Computed values

r2SCAN+rVV10 run on Si(100)-(2×1), with one OH and one H on each dimer, and every OH on the same side of the row, after replacing 3.4 OH per nm² by F, 1.18 nm² cell finished: Q_Bader (mean) of added F bound to 1 Si = -0.88 e, average F–Si distance for added F with 1 bonded Si neighbours = 1.609 angstrom